Simulation summary

vdW-DF3-opt2 gives a neutral Ba interstitial in Ba3In2O5Se in P4/mmm (33-atom cell, from the pure elements) (remark: doubtful: it includes the strain energy of another functional's geometry) a formation energy E_f of 4.6 eV. sX-LDA predicts that Au2HgSiSTeSe2 in Cm (remark: doubtful: it includes the strain energy of another functional's geometry) has an Au2HgSiSSe3–Au2HgSiSTe3 mixing energy (Cm endmembers as reference) of 8.445 meV atom⁻¹. DFT-PBEsol gives Zr6N2O(001) surface in Pnnm, #58 (4.9 Å thick film) a surface energy per unit area of 2.3 J/m2. DFT-r2SCAN gives Na2Ge2BiSbTe6 in Cm, #8 a V/N of 31 Å³/atom. DFT-r2SCAN gives a neutral missing La atom (VLa) in LaYPd2 in P4/mmm, #123 (32 atoms per supercell) a density of electronic states g(E) within roughly 0.4 eV on either side of the Fermi level of 0.643 states/eV per atom. DFT-HSE06 predicts that an In atom occupying a Pb lattice site (InPb) (next to 1 Se and 5 Te) in Pb4SeTe3 in P-1, #2 (1/16 substitution) has a calculated highest occupied to lowest unoccupied eigenvalue gap of 0.000 eV. DD-r²SCANH predicts that CaTeMoO6 in P-42_1m, #113 has a calculated E_gap of 5.1 eV. OFR2 gives an In atom occupying a Ta lattice site (InTa) in D022 tantalum trialuminide (1/9 substitution) (remark: doubtful: it includes the strain energy of another functional's geometry) an energy of substitution of 3.3 eV. DFT-PBEsol gives Ti5In2Bi in Fmmm a density of electronic states g(E) within roughly 0.4 eV on either side of the Fermi level of 0.993 states/eV per atom. HISS predicts that a 2D sheet of GaSe2 in P-1, #2 (4-layer) has a calculated smallest valence-to-conduction band gap at the same k-point of 1.737 eV and a reciprocal of the direction-averaged inverse hole effective mass of 1.897 m₀. DFT-PBEsol predicts that V4AuSiC2 in P-6m2, #187 (remark: without LO-TO splitting) has a highest-frequency Γ mode without LO–TO splitting of 721 cm^-1. r²SCAN+SOC predicts that the (110) surface of Zr5Ti4Ir4 in I4/m (14.9 Å film) has a work function φ of 3.4 eV. DFT (LDA) gives Al2SiGeO6 in P31m, #157 an electron band mass of 0.47 m₀. DFT-r2SCAN predicts that PtPd3Ag2 in P21/m has a lattice parameter along the a axis of 8.019 Å, a cell parameter along the b axis of 2.775 Å, a lattice parameter c of 8.445 Å, a D_calc of 12.90 g/cm3, a mean nearest-neighbor separation of 2.773 Å and a ∠(a, c) of the conventional cell of 90.84 °. DFT-r2SCAN predicts that a Hf atom occupying a Zr lattice site (HfZr) in β-zirconium monosilicide in Cmcm, #63 (1/12 substitution) has a lattice parameter along the a axis of 3.764 Å, a cell parameter along the b axis of 9.932 Å, a lattice parameter c of 3.757 Å, an avg. dopant–NN distance (7 neighbors) of 2.781 Å and a per-atom volume change ΔV/V_0 of -0.356 %. DFT-r2SCAN predicts that Ga substituting for Hg (site 4 of 4) in Hg4Zn2Se3Te3 in Pm (1 in 8) has a lattice parameter along the a axis of 7.601 Å, a cell parameter along the b axis of 4.374 Å, a lattice parameter c of 10.76 Å, an avg. dopant–NN distance (4 neighbors) of 2.652 Å and a per-atom volume change ΔV/V_0 of -0.645 %. PET-OMat-S (machine-learned potential) gives YScIr6B in F-43m, #216 a transverse sound velocity v_t of the polycrystalline aggregate of 2.768 km s⁻¹ and a Debye characteristic temperature from elastic data of 371.6 K. DFT-r2SCAN gives Sr2In2O5(100) surface in C2/m, #12 (9.6 Å thick film) a surface energy per unit area of 0.7 J/m2. r²SCAN+SOC predicts that BaPtZn in P-6m2, #187 has a V/N of 26 Å³/atom. DFT-r2SCAN predicts that a neutral Te vacancy (next to 4 Cd) in Cd5HgSe4Te2 in P3m1 (36-atom cell, from the pure elements) has a formation energy E_f of 2.5 eV. DFT-PBEsol predicts that an Ag atom occupying a Zn lattice site (AgZn) in LN-type zinc metatitanate (12.5% Ag doping) has a total spin magnetic moment of the cell of 1 μ_B and a largest on-site spin moment of 0.391 μ_B. DFT (LDA) gives Sc3PTe(010) surface in P2_1/m, #11 (3.9 Å thick film) (remark: doubtful: it includes the strain energy of another functional's geometry) a surface energy per unit area of 1.3 J/m2. DFT-HSE06 predicts that the (010) surface of MgSnZn2O4 in Cm (6.7 Å film) has a VBM depth below vacuum of 5.1 eV. r²SCAN-L gives a Nb atom occupying a Ta lattice site (NbTa) (site 5 of 5) in Ta5C2N3 in Cm, #8 (1/15 substitution) a density of electronic states g(E) within roughly 0.4 eV on either side of the Fermi level of 0.473 states/eV per atom. DFT-HSE06 predicts that a neutral missing Mo atom (VMo) (next to 8 Nb) in Nb4Mo5 in P-3m1, #164 (36 atoms per supercell) has a density of electronic states g(E) within roughly 0.4 eV on either side of the Fermi level of 0.510 states/eV per atom. SG4 predicts that Y2GeSb(001) surface in Cmcm, #63 (6.1 Å thick film) has a work function φ of 3.3 eV. vdW-DF3-opt2 gives HfNi2Si3 in C2/m, #12 a density of electronic states g(E) within roughly 0.4 eV on either side of the Fermi level of 0.352 states/eV per atom. r²SCAN+D3(BJ)-ATM gives a neutral In-on-As antisite (site 5 of 5) in In7GaAs7Sb in Cm (32-atom cell, from the pure elements) (remark: doubtful: it includes the strain energy of another functional's geometry) a formation energy E_f of 2.2 eV. r²SCAN+SOC gives Cs2NbCl4I2(100) surface in I4/mmm, #139 (11.6 Å thick film) a work function φ of 4.3 eV. DFT-PBEsol predicts that PbCdSn2S4 in C2/m, #12 has a S–neighbour distance averaged over the 6 closest atoms of 2.862 Å. DFT-HSE06 predicts that a Zn atom occupying a Li lattice site (ZnLi) in Li2CaGe in Fm-3m, #225 (1/32 substitution) (remark: doubtful: it includes the strain energy of another functional's geometry) has an energy of substitution of 1.2 eV. DFT-PBEsol gives a neutral missing O atom (VO) (site 1 of 3) in Ba3LaTi4O12 in P4/mmm, #123 (40 atoms per supercell) an average nearest-neighbor outward relaxation at the defect site of 0.090 Å and a max. displacement of host atoms of 0.090 Å.